Ga–Sb oxidation by H2O2(aq) in GaSb modeled as the Ga(OH)2(H2O)-SbH2 cluster, 3 further explicit waters, etchant at 1 mol/L, multistep oxidation
functional: LC-ωPBE-D3(BJ)/SMD//B3LYP-D4
remark: this method missed its lab check; B3LYP-D4 and ωB97M-V disagree, so the saddle may be misplaced; the metal has fewer neighbors than in many solids, so may react far more easily than its film; the metal may hold too few waters; ωB97M-V's barriers on metals are below measured ones
activation free energy at 25 °C (largest rise from the reactants or any earlier minimum): 131.2 kJ mol⁻¹
lg(k/s⁻¹) per bond from Eyring theory at 25 °C and c(etchant) = 1 mol/L: -10.2

the aqueous cleavage of the Si-Br bond of Si(SiH3)3-Br (a cluster model of silicon after a halogen's etch) by NH3, 3 further explicit waters, etchant at 1 mol/L, associative path
functional: ωB97M-V/C-PCM//B3LYP-D4
remark: this method missed its lab check
activation free energy at 25 °C (largest rise from the reactants or any earlier minimum): 46.6 kJ mol⁻¹
lg(k/s⁻¹) per bond from Eyring theory at 25 °C and c(etchant) = 1 mol/L: 4.6

the aqueous cleavage of the Si-N bond of Si(NH2)3-NHBH2 (a cluster model of SiBN) by HF, 3 further explicit waters, etchant at 1 mol/L, associative path
functional: r2SCAN-D4/SMD//B3LYP-D4
remark: this method missed its lab check; probably overstates the barrier, as another protonated group would leave first; ωB97M-V's Si-N barriers are far below those from measured etch rates
free energy of activation ΔG_act (25 °C, max. rise from reactants or any prior minimum, even off-path): 86.8 kJ mol⁻¹
lg(k/s⁻¹) per bond from Eyring theory at 25 °C and c(etchant) = 1 mol/L: -2.4

aqueous cleavage of the Ge-O bond of GeH2(GeH3)-OH (a cluster model of germanium) by HF with H3O⁺, 3 further explicit waters, etchant at 1 mol/L, its parts already together, associative path
functional: r2SCAN-D4/SMD//B3LYP-D4
remark: this method missed its lab check; rough, as its top isn't a saddle
activation free energy at 25 °C (largest rise from the reactants or any earlier minimum): 18.9 kJ mol⁻¹
log₁₀(k_TST/s⁻¹) per bond (25 °C, [preassociated etchant] = 1 M): 9.5

the aqueous cleavage of the Si-O bond of Si(OH)3-OSiF3 (a cluster model of SiO2) by water, 3 further explicit waters, in pure water, an alternative to the lowest path found, associative path
functional: ωB97M-V/C-PCM//B3LYP-D4
remark: this method missed its lab check
activation free energy at 25 °C (largest rise from the reactants or any earlier minimum): 96.7 kJ mol⁻¹

Si–O bond cleavage in Si(OH)2F-OSi(OH)3 (a cluster model of SiO2) by F⁻ in aqueous solution, 3 further explicit waters, etchant at 1 mol/L, associative path
functional: r2SCAN-D4/SMD//B3LYP-D4
remark: this method missed its lab check
activation free energy at 25 °C (largest rise from the reactants or any earlier minimum): 61.0 kJ mol⁻¹
lg(k/s⁻¹) per bond from Eyring theory at 25 °C and c(etchant) = 1 mol/L: 2.1

aqueous-phase attack of the H2PO4⁻ ion that cleaves the Si–N bond of Si(NH2)3-N(SiH3)2 (a cluster representing silicon nitride), 3 further explicit waters, etchant at 1 mol/L, associative path
functional: PBE0-D3(BJ)/SMD//B3LYP-D4
remark: this method missed its lab check; probably overstates the barrier, as another protonated group would leave first; ωB97M-V's Si-N barriers are far below those from measured etch rates
free energy of activation ΔG_act (25 °C, max. rise from reactants or any prior minimum, even off-path): 55.2 kJ mol⁻¹
lg(k/s⁻¹) per bond from Eyring theory at 25 °C and c(etchant) = 1 mol/L: 3.1

Si–C bond cleavage in Si(OH)3-CH(SiH3)2 (SiC or SiCO cluster model) via acid hydrolysis with H3O⁺ in water, 3 further explicit waters, etchant at 1 mol/L, an alternative to the lowest path found, direct path with no adduct
functional: PBE0-D3(BJ)/SMD//B3LYP-D4
remark: this method missed its lab check; probably too high, as the hydronium must stay beside the bond
activation free energy at 25 °C (largest rise from the reactants or any earlier minimum): 170.3 kJ mol⁻¹

aqueous oxidation of the Si-Si bond of SiH2(OH)-SiH2PH2 (a cluster model of phosphorus-doped silicon) by HO2⁻, 3 further explicit waters, etchant at 1 mol/L, multistep oxidation
functional: DLPNO-CCSD(T)/CBS//B3LYP-D4 plus ωB97M-V/SMD solvation
remark: this method missed its lab check
activation free energy at 25 °C (largest rise from the reactants or any earlier minimum): 36.9 kJ mol⁻¹
lg(k/s⁻¹) per bond from Eyring theory at 25 °C and c(etchant) = 1 mol/L: 6.3

aqueous cleavage of the Si-O bond of Si(OH)2-O in the ring Si(OH)2O(SiH2O) (a cluster model of strained SiO2) by HF with H3O⁺, 3 further explicit waters, etchant at 1 mol/L, its parts already together, an alternative to the lowest path found, associative path
functional: ωB97M-V/SMD//B3LYP-D4
remark: this method missed its lab check; a structure keeps a stray imaginary mode
activation free energy at 25 °C (largest rise from the reactants or any earlier minimum): 39.3 kJ mol⁻¹

the aqueous cleavage of the Si-N bond of Si(CH3)2(NH2)-NHSiH3 (a cluster model of SiCN) by HF, 3 further explicit waters, etchant at 1 mol/L, an alternative to the lowest path found, associative path
functional: LC-ωPBE-D3(BJ)/SMD//B3LYP-D4
remark: this method missed its lab check; ωB97M-V's Si-N barriers are far below those from measured etch rates
activation free energy at 25 °C (largest rise from the reactants or any earlier minimum): 65.6 kJ mol⁻¹

aqueous-phase scission of the titanium–oxygen bond in Ti(OH)2F-OTi(OH)3 (a molecular model for TiO2) by the HF2⁻ ion, 3 further explicit waters, etchant at 1 mol/L, a path on which the metal first binds the new group
functional: LC-ωPBE-D3(BJ)/SMD//B3LYP-D4
remark: this method missed its lab check; the metal has fewer neighbors than in many solids, so may react far more easily than its film; the metal may hold too few waters; ωB97M-V's barriers on metals are below measured ones; forms with a further bridge, which can be much lower, were left out
activation free energy at 25 °C (largest rise from the reactants or any earlier minimum): 54.0 kJ mol⁻¹
lg(k/s⁻¹) per bond from Eyring theory at 25 °C and c(etchant) = 1 mol/L: 3.3

H3O⁺-mediated Si–O bond hydrolysis in Si(OSiH3)2F–OSiH3 (SiO2 cluster model) in aqueous solution, 3 further explicit waters, etchant at 1 mol/L, associative path
functional: PBE0-D3(BJ)/SMD//B3LYP-D4
remark: this method missed its lab check; probably too high, as the hydronium must stay beside the bond
activation free energy at 25 °C (largest rise from the reactants or any earlier minimum): 105.6 kJ mol⁻¹
lg(k/s⁻¹) per bond from Eyring theory at 25 °C and c(etchant) = 1 mol/L: -5.7

Ga–Sb oxidation by H2O2(aq) in GaSb modeled as the GaCl2(H2O)-SbH2 cluster, 3 further explicit waters, etchant at 1 mol/L, multistep oxidation
functional: LC-ωPBE-D3(BJ)/SMD//B3LYP-D4
remark: this method missed its lab check; B3LYP-D4 and ωB97M-V disagree, so the saddle may be misplaced; the metal has fewer neighbors than in many solids, so may react far more easily than its film; the metal may hold too few waters; ωB97M-V's barriers on metals are below measured ones
activation free energy at 25 °C (largest rise from the reactants or any earlier minimum): 125.0 kJ mol⁻¹
lg(k/s⁻¹) per bond from Eyring theory at 25 °C and c(etchant) = 1 mol/L: -9.1

aqueous cleavage of the Si-O bond of Si-OH at a corner of the cage Si4O6, whose other corners bear H (a cluster model of SiO2) by H3PO4, 3 further explicit waters, etchant at 1 mol/L, an alternative to the lowest path found, associative path
functional: r2SCAN-D4/SMD//B3LYP-D4
remark: this method missed its lab check
activation free energy at 25 °C (largest rise from the reactants or any earlier minimum): 47.3 kJ mol⁻¹

aqueous-phase oxidation of SiH2(OH)-SnH3 (a cluster representing SiGeSn) at the Si-Sn bond by the HO2⁻ ion, 3 further explicit waters, etchant at 1 mol/L, multistep oxidation
functional: ωB97M-V/C-PCM//B3LYP-D4
remark: this method missed its lab check
activation free energy at 25 °C (largest rise from the reactants or any earlier minimum): 38.6 kJ mol⁻¹
lg(k/s⁻¹) per bond from Eyring theory at 25 °C and c(etchant) = 1 mol/L: 6.0

Si–O bond cleavage in Si(OH)3-OSi(OH)3 (SiO2 cluster model) by acetic acid in aqueous solution, 3 further explicit waters, etchant at 1 mol/L, associative path
functional: r2SCAN-D4/SMD//B3LYP-D4
remark: this method missed its lab check
activation free energy at 25 °C (largest rise from the reactants or any earlier minimum): 68.8 kJ mol⁻¹
lg(k/s⁻¹) per bond from Eyring theory at 25 °C and c(etchant) = 1 mol/L: 0.7

bond-cleaving attack of water, assisted by ethylenediamine (en), on the Si–N bond of the Si3N4 cluster model Si(NHSiH3)3-NH2 in the aqueous phase, 3 further explicit waters, etchant at 1 mol/L, associative path
functional: ωB97M-V/C-PCM//B3LYP-D4
remark: this method missed its lab check; ωB97M-V's Si-N barriers are far below those from measured etch rates
activation free energy at 25 °C (largest rise from the reactants or any earlier minimum): 70.3 kJ mol⁻¹
lg(k/s⁻¹) per bond from Eyring theory at 25 °C and c(etchant) = 1 mol/L: 0.5

the aqueous cleavage of the Si-Cl bond of Si(OSiH3)(OH)2-Cl (a cluster model of SiO2 with leftover Cl) by OH⁻, 3 further explicit waters, etchant at 1 mol/L, direct path with no adduct
functional: PBE0-D3(BJ)/SMD//B3LYP-D4
remark: this method missed its lab check
activation free energy at 25 °C (largest rise from the reactants or any earlier minimum): 53.1 kJ mol⁻¹
lg(k/s⁻¹) per bond from Eyring theory at 25 °C and c(etchant) = 1 mol/L: 3.5

aqueous cleavage of the Si-C bond of Si(OH)3-CH2NH2 (a cluster model of a low-k film, as made or after a plasma) by OH⁻, 3 further explicit waters, etchant at 1 mol/L, associative path
functional: PBE0-D3(BJ)/SMD//B3LYP-D4
remark: this method missed its lab check
activation free energy at 25 °C (largest rise from the reactants or any earlier minimum): 109.0 kJ mol⁻¹
lg(k/s⁻¹) per bond from Eyring theory at 25 °C and c(etchant) = 1 mol/L: -6.3

reaction of the silicon oxynitride model cluster Si(OSiH3)3-NHSiH3 with aqueous F⁻ to break the Si–N bond, 3 further explicit waters, etchant at 1 mol/L, associative path
functional: ωB97M-V/C-PCM//B3LYP-D4
remark: this method missed its lab check; ωB97M-V's Si-N barriers are far below those from measured etch rates
activation free energy at 25 °C (largest rise from the reactants or any earlier minimum): 82.6 kJ mol⁻¹
lg(k/s⁻¹) per bond from Eyring theory at 25 °C and c(etchant) = 1 mol/L: -1.7

aqueous reaction of OH⁻ with [In(OH)3-OSi(OH)3]⁻ (a cluster representing a silicate of In) that breaks the In–O bond, 3 further explicit waters, etchant at 1 mol/L, hydrolysis
functional: ωB97M-V/SMD//B3LYP-D4
remark: this method missed its lab check; continuum solvation is poor at so high a charge; the metal has fewer neighbors than in many solids, so may react far more easily than its film; the metal may hold too few waters; ωB97M-V's barriers on metals are below measured ones; forms with a further bridge, which can be much lower, were left out
activation free energy at 25 °C (largest rise from the reactants or any earlier minimum): 33.9 kJ mol⁻¹
lg(k/s⁻¹) per bond from Eyring theory at 25 °C and c(etchant) = 1 mol/L: 6.9

the aqueous cleavage of the Ge-H bond of GeF3-H by F⁻, 3 further explicit waters, etchant at 1 mol/L, an alternative to the lowest path found, associative path
functional: r2SCAN-D4/SMD//B3LYP-D4
remark: this method missed its lab check; rough, as a constrained structure stands in for a saddle; ωB97M-V's barriers for Ge and SiGe are far above those from measured etch rates
activation free energy at 25 °C (largest rise from the reactants or any earlier minimum): 82.4 kJ mol⁻¹

aqueous-phase Si–C bond cleavage by H2O in Si(OH)3-CH(SiH3)2 (SiC or SiCO cluster model), 3 further explicit waters, in pure water, associative path
functional: ωB97M-V/C-PCM//B3LYP-D4
remark: this method missed its lab check
activation free energy at 25 °C (largest rise from the reactants or any earlier minimum): 166.2 kJ mol⁻¹
base-10 logarithm of the per-bond Eyring rate (s⁻¹) in neat water at 25 °C: -16.3

hydrolytic cleavage of the Si-O bond in aqueous Si(CH3)(OH)2-OSiH3 (a cluster representing a low-k OSG dielectric), 3 further explicit waters, in pure water, associative path
functional: ωB97M-V/C-PCM//B3LYP-D4
remark: this method missed its lab check
activation free energy at 25 °C (largest rise from the reactants or any earlier minimum): 113.4 kJ mol⁻¹
base-10 logarithm of the per-bond Eyring rate (s⁻¹) in neat water at 25 °C: -7.1

Si–N bond-breaking reaction between HCl and Si(NH2)2(OH)-NHSiH3 (silicon nitride in the cluster approximation) under aqueous conditions, 3 further explicit waters, etchant at 1 mol/L, its parts already together, associative path
functional: DLPNO-CCSD(T)/CBS//B3LYP-D4 plus ωB97M-V/SMD solvation
remark: this method missed its lab check; probably overstates the barrier, as another protonated group would leave first; ωB97M-V's Si-N barriers are far below those from measured etch rates
activation free energy at 25 °C (largest rise from the reactants or any earlier minimum): 110.6 kJ mol⁻¹
log₁₀(k_TST/s⁻¹) per bond (25 °C, [preassociated etchant] = 1 M): -6.6

aqueous-phase scission of the silicon–germanium bond in SiH2(GeH3)-GeH3 (a molecular model for SiGe) by H3PO4, 3 further explicit waters, etchant at 1 mol/L, direct path with no adduct
functional: ωB97M-V/C-PCM//B3LYP-D4
remark: this method missed its lab check; ωB97M-V's barriers for Ge and SiGe are far above those from measured etch rates
activation free energy at 25 °C (largest rise from the reactants or any earlier minimum): 119.5 kJ mol⁻¹
lg(k/s⁻¹) per bond from Eyring theory at 25 °C and c(etchant) = 1 mol/L: -8.1

Ge–N bond scission by H3PO4(aq) in the Ge(OH)3-NHGe(OH)3 cluster model of an oxidized Ge nitride surface, 3 further explicit waters, etchant at 1 mol/L, associative path
functional: r2SCAN-D4/SMD//B3LYP-D4
remark: this method missed its lab check
activation free energy at 25 °C (largest rise from the reactants or any earlier minimum): 20.0 kJ mol⁻¹
lg(k/s⁻¹) per bond from Eyring theory at 25 °C and c(etchant) = 1 mol/L: 9.3

aqueous cleavage of the Si-O bond of SiF3-OB(OH)3⁻ (a cluster model of borosilicate glass) by HF with H3O⁺, 3 further explicit waters, etchant at 1 mol/L, its parts already together, associative path
functional: ωB97M-V/C-PCM//B3LYP-D4
remark: this method missed its lab check
activation free energy at 25 °C (largest rise from the reactants or any earlier minimum): 28.1 kJ mol⁻¹
log₁₀(k_TST/s⁻¹) per bond (25 °C, [preassociated etchant] = 1 M): 7.9

Si–Ge bond cleavage in Si(GeH3)F2-GeH3 (a cluster model of SiGe) by F⁻ in aqueous solution, 3 further explicit waters, etchant at 1 mol/L, associative path
functional: ωB97M-V/C-PCM//B3LYP-D4
remark: this method missed its lab check; ωB97M-V's barriers for Ge and SiGe are far above those from measured etch rates
activation free energy at 25 °C (largest rise from the reactants or any earlier minimum): 40.6 kJ mol⁻¹
lg(k/s⁻¹) per bond from Eyring theory at 25 °C and c(etchant) = 1 mol/L: 5.7

the aqueous cleavage of the Si-Ge bond of SiH(GeH3)2-GeH3 (a cluster model of SiGe) by F⁻, 3 further explicit waters, etchant at 1 mol/L, an alternative to the lowest path found, associative path
functional: r2SCAN-D4/SMD//B3LYP-D4
remark: this method missed its lab check; rough, as a constrained structure stands in for a saddle; ωB97M-V's barriers for Ge and SiGe are far above those from measured etch rates
activation free energy at 25 °C (largest rise from the reactants or any earlier minimum): 93.0 kJ mol⁻¹

aqueous oxidation of the Si-Si bond of Si(OSiH3)(SiH3)(OH)-SiH3 (a cluster model of silicon with oxygen) by peracetic acid, 3 further explicit waters, etchant at 1 mol/L, multistep oxidation
functional: LC-ωPBE-D3(BJ)/SMD//B3LYP-D4
remark: this method missed its lab check
activation free energy at 25 °C (largest rise from the reactants or any earlier minimum): 96.8 kJ mol⁻¹
lg(k/s⁻¹) per bond from Eyring theory at 25 °C and c(etchant) = 1 mol/L: -4.2